compound, space group, system, experiment, functional, result
dolomite-type BaTiB2O6, -, -, -, r2SCAN, density 4.18 g/cm³; energy above competing phases -9 meV/atom; cohesive energy 6.67 eV/atom
TeOBr2, C2/m, -, -, r2SCAN+rVV10, density 5.03 g/cm³; energy above competing phases 26 meV/atom; cohesive energy 2.73 eV/atom
hafnium tungsten nickel silicide Hf3W2NiSi3, "Amm2, orthorhombic", -, -, r2SCAN, density 12.25 g/cm³; energy above competing phases 42 meV/atom; cohesive energy 6.66 eV/atom; states at Fermi level 0.30 per eV per atom
copper rhodium oxide CuRhO2, "P6_3/mmc, hexagonal", -, -, r2SCAN, density 7.00 g/cm³; energy above competing phases -48 meV/atom
potassium copper zirconium telluride KCuZrTe3, "Cmcm, orthorhombic", -, -, r2SCAN, density 5.35 g/cm³; energy above competing phases -33 meV/atom; cohesive energy 3.83 eV/atom
N2H8Te, "Fm-3m, cubic", -, -, r2SCAN+D4, density 1.88 g/cm³; energy above competing phases -45 meV/atom
Rb2TeI2Cl4, "I4/mmm, tetragonal", -, -, r2SCAN+rVV10, density 3.74 g/cm³; energy above competing phases 25 meV/atom; cohesive energy 2.68 eV/atom
Pb2KSbTe4, "R-3m, rhombohedral", -, -, r2SCAN+rVV10, density 6.45 g/cm³; energy above competing phases 0 meV/atom; cohesive energy 3.04 eV/atom
Zn2Se4O9, "P-1, triclinic", -, -, r2SCAN, density 4.45 g/cm³; energy above competing phases 66 meV/atom; cohesive energy 3.52 eV/atom
tantalum sulfide TaS2, "C2/m, monoclinic", -, TaS2 (hexagonal): density 6.86 g/cm³ (298 K); TaS2 (phase not stated): cohesive energy 5.87 eV per atom, r2SCAN+rVV10, density 6.79 g/cm³; energy above competing phases 29 meV/atom; cohesive energy 6.02 eV/atom; states at Fermi level 0.32 per eV per atom
TaKRb2OS3, "Cm, monoclinic", -, -, LDA, density 4.01 g/cm³
MoTiB2O8, "Pmma, orthorhombic", spin-unpolarized, -, r2SCAN, density 4.81 g/cm³; cohesive energy 6.29 eV/atom
Bi2TeF4, R3m, -, -, rev-vdW-DF2, density 7.91 g/cm³; energy above competing phases 102 meV/atom
Cs2TlCdBr2Cl4, P4/mmm, no spin, -, r2SCAN+rVV10, density 4.47 g/cm³; cohesive energy 2.94 eV/atom; states at Fermi level 0.043 per eV per atom
BiSbO3, "P2_1/c, monoclinic", -, -, r2SCAN+rVV10, density 7.45 g/cm³; energy above competing phases 30 meV/atom; cohesive energy 4.18 eV/atom
UCs2O2I4, "C2/m, monoclinic", -, -, r2SCAN, density 4.35 g/cm³; energy above competing phases 21 meV/atom; cohesive energy 3.99 eV/atom
Sb2Te2S, "R-3m, rhombohedral", -, -, rev-vdW-DF2, density 5.91 g/cm³; energy above competing phases -5 meV/atom; states at Fermi level 0.00 per eV per atom
Sr-Mg-Pd compound SrMgPd, "P-62m, hexagonal", -, -, r2SCAN, density 4.85 g/cm³; energy above competing phases 19 meV/atom; cohesive energy 3.05 eV/atom; states at Fermi level 0.36 per eV per atom
calcium manganese oxide Ca4MnO6, "R-3c, rhombohedral", -, -, r2SCAN, density 3.85 g/cm³; energy above competing phases 16 meV/atom; cohesive energy 5.55 eV/atom
bismuth selenide BiSe, "I4/mmm, tetragonal", -, "BiSe (hexagonal, P-3m1): density 8.4 g/cm³", r2SCAN+rVV10, density 7.96 g/cm³; energy above competing phases 111 meV/atom; cohesive energy 2.88 eV/atom; states at Fermi level 0.13 per eV per atom
calcium lanthanum indium hydride CaLa2InH, "P4/mmm, tetragonal", -, -, r2SCAN, density 5.48 g/cm³; energy above competing phases 116 meV/atom; cohesive energy 3.38 eV/atom; states at Fermi level 0.79 per eV per atom
CdCu2SiSe4, "I-4, tetragonal", -, -, r2SCAN, density 5.38 g/cm³; energy above competing phases 17 meV/atom; cohesive energy 3.41 eV/atom
barium indium oxide Ba2In2O5, "Ima2, orthorhombic", -, -, r2SCAN, density 6.33 g/cm³; energy above competing phases 1 meV/atom; cohesive energy 4.88 eV/atom
SnCd3P2S2, "Pmc2_1, orthorhombic", -, -, r2SCAN+rVV10, density 4.81 g/cm³; energy above competing phases 9 meV/atom; cohesive energy 3.05 eV/atom
UBC, "Cmcm, orthorhombic", -, -, r2SCAN, density 11.88 g/cm³; energy above competing phases -43 meV/atom; cohesive energy 6.95 eV/atom; states at Fermi level 0.73 per eV per atom
gallium fluoride GaF2, "Pc, monoclinic", -, -, r2SCAN+D4, density 4.08 g/cm³
cadmium molybdenum sulfide CdMo3S4, "P1, triclinic", -, -, r2SCAN, density 5.82 g/cm³; energy above competing phases -9 meV/atom; cohesive energy 4.48 eV/atom
2H-NbLiSe2, -, -, -, r2SCAN+rVV10, density 5.95 g/cm³; cohesive energy 4.70 eV/atom
MgNiAs, Pnma, -, -, r2SCAN, density 5.85 g/cm³; energy above competing phases 27 meV/atom; cohesive energy 3.58 eV/atom; states at Fermi level 0.46 per eV per atom
barium ruthenium germanide Ba2Ru2Ge, "Immm, orthorhombic", -, -, PBEsol, density 7.62 g/cm³; states at Fermi level 0.59 per eV per atom
strontium tungsten rhenium oxide Sr2WRe2O12, "Pba2, orthorhombic", -, -, r2SCAN, density 4.55 g/cm³; energy above competing phases 69 meV/atom; cohesive energy 5.94 eV/atom
hafnium tantalum telluride Hf2TaTe2, "I4/mmm, tetragonal", -, -, r2SCAN+rVV10, density 11.07 g/cm³; energy above competing phases 10 meV/atom; cohesive energy 5.99 eV/atom; states at Fermi level 0.38 per eV per atom